Computed values

| Formula | Symmetry | Functional | Volume [Å³/atom] |
|---|---|---|---|
| Li2Mg2O3 | R-3m | r2SCAN | 8.6 |
| Ga4Sb3As | Pmn2_1, No. 31 | r2SCAN+rVV10 | 26.9 |